First-principles data

With hybrid DFT (HSE06), we obtain for Cu2ZnSiSe3S (Pc, no. 7) a formation energy per atom of -0.59 eV per atom.
With DFT (r2SCAN), we obtain for LuNi4P2 (P42/mnm, no. 136) an atomic volume of 12.4 A^3/atom.